Computed values

Compound	Space group	System	Method	Remark	Result
BiTa7O19	P-6c2, hexagonal	point defect V_O, 4h site at (1/3, 2/3, 0.17), under growth conditions most favorable to the defect	r2SCAN with HSE06 band edges	further charges may be stable	midgap formation energy 0.07 eV
Cs2GeCl6	Fm-3m	interstitial Cl	r2SCAN+rVV10 with HSE06 band edges	-	zero-phonon line energy E_ZPL for capture of a hole by the defect with charge -1 1.82 eV; lattice relaxation energy for hole capture by the -1 charge state 0.33 eV; emission maximum assuming radiative hole capture by a center of charge -1 1.49 eV; FWHM at 300 K of the luminescence from hole capture by a centre of charge -1 0.33 eV
wurtzite-derived Zn3MoN4 (010) surface	-	outermost layer Zn2N2, subsurface ZnMoN, from the bulk band edges	r2SCAN meta-GGA	-	ionization energy 5.68 eV
AgF (10-10) surface	P6_3/mmc, hexagonal	outermost layer a half-occupied layer of F, subsurface Ag, from the bulk band edges	HSE06 hybrid DFT	-	ionization energy 7.21 eV
BiMnVO5	P-1, triclinic	-	r2SCAN+U	-	ΔHf -2.08 eV/atom
Nb2IrS6	C2/m	-	r2SCAN+rVV10	-	ΔHf -0.92 eV/atom
beta-MoB (010) surface	Cmcm, orthorhombic	outermost layer B, subsurface Mo	r2SCAN meta-GGA	-	surface energy γ 2.80 J/m2
Y6RuRh5 (021) surface	Cmmm, orthorhombic	outermost layer a half-occupied layer of Rh, subsurface Y, Rh, Y, Rh, Y and Ru	r2SCAN meta-GGA	-	surface energy γ 1.63 J/m2
SnB4S7	Pmn21	(010) surface, ending in Sn over B2S2	r2SCAN meta-GGA	-	Sn surface-atom displacement along the outward normal, referenced to the slab center -0.49 angstrom
CdZn4Se5	I-4m2, tetragonal	point defect V_Cd	r2SCAN with HSE06 band edges	-	number of unpaired electrons per defect of charge +2 0.00; number of unpaired electrons per defect of charge -1 1; number of unpaired electrons per defect of charge -2 0.00
Sr2BN2F	Pnma, orthorhombic	point defect V_F, in the growth environment that most promotes this defect	r2SCAN with HSE06 band edges	-	formation energy in the +1 charge state with the Fermi level at the valence band maximum -1.88 eV; formation energy in the 0 charge state with the Fermi level at the valence band maximum 0.36 eV; formation energy in the -1 charge state with the Fermi level at the valence band maximum 3.92 eV
YAgSn2S4 (10-1) surface	P2/m, monoclinic	outermost layer a half-occupied layer of AgSn, subsurface S	r2SCAN meta-GGA	-	mean in-plane tensile surface stress -0.4 N/m
La2OSeF2	R-3m	La vacancy, site 6c at 0 0 0.13	r2SCAN with HSE06 band edges	-	zero-phonon line for electron capture in charge state +1 2.37 eV; relaxation energy E_rel (electron capture, initial charge +1) 1.23 eV; mean phonon energy of the q → q − 1 electron-capture transition with q = +1 24 meV; lower-bound estimate of the Huang–Rhys parameter S for electron trapping in charge state +1 50.2; configuration-coordinate crossing-point barrier for electron capture by the +1 charge state 0.27 eV; vertical emission energy for radiative electron capture by the +1 state 1.14 eV
RbSO2F	P21/m	(001) surface, ending in F over S	r2SCAN meta-GGA	-	surface energy γ 0.10 J/m2
Ba2HfS4 (101) surface	I4/mmm, tetragonal	outermost layer a half-occupied layer of S, subsurface Ba, from the bulk band edges	HSE06 hybrid DFT	-	E_vac − E_CBM 3.60 eV
SrY2S4	Pnma, orthorhombic	point defect N_S, Wyckoff 4c, x = 0.48, y = 0.25, z = 0.28, in the chemical potential limit that most favors the defect	r2SCAN with HSE06 band edges	-	formation energy in the +3 charge state with the Fermi level at the valence band maximum 0.89 eV; formation energy in the +2 charge state with the Fermi level at the valence band maximum 1.14 eV; formation energy in the -1 charge state with the Fermi level at the valence band maximum 2.93 eV
CuSCN	P63mc	interstitial S, in equilibrium with the phases into which the crystal would decompose	r2SCAN with HSE06 band edges	-	formation energy in the +1 charge state with the Fermi level at the valence band maximum 1.97 eV; formation energy in the 0 charge state with the Fermi level at the valence band maximum 1.42 eV; formation energy in the -1 charge state with the Fermi level at the valence band maximum 3.02 eV; formation energy in the -2 charge state with the Fermi level at the valence band maximum 5.46 eV
cubic RbNiF3	Pm-3m	(210) surface, ending in 0.5 F (out of RbF) over NiF1.5 (out of NiF2) and RbF, from the bulk band edges	r2SCAN+U	-	E_vac − E_CBM 2.81 eV
PdH2S4O14	P21/c	(101) surface, ending in O (out of SO3) over H, SO (out of SO3), half a plane of O, half a plane of O, O, half a plane of O, 2 O (out of SO3), S, H, Pd, S, SO2 (out of SO3) and 2 O, from the bulk band edges	HSE06 hybrid DFT	-	E_vac − E_CBM 5.06 eV
AgInSeS	Cc, monoclinic	-	r2SCAN+rVV10	-	volume 25.8 Å^3/atom
m-HfO2	-	Al_Hf-Mg_Hf	HSE06 hybrid DFT	shallow levels aren't counted	lowest stable charge state q_min -3 e
Y4GeO8	Pnma, orthorhombic	point defect Ge_Y, 8d site (0.1, 0.01, 0.53)	HSE06 hybrid DFT	-	(+1/-1) charge transition level above the VBM 3.01 eV; (+1/-1) charge transition level below the CBM 2.00 eV
WTeO6 (10-11) surface	R-3, rhombohedral	outermost layer a half-occupied layer of Te, subsurface O, from the bulk band edges	HSE06 hybrid DFT	-	ionization energy 8.06 eV
Sc3AsTe3	P63/m	(30-31) surface, ending in half a plane of Te over half a plane of Te and ScAs	r2SCAN+rVV10	-	surface energy γ 0.66 J/m2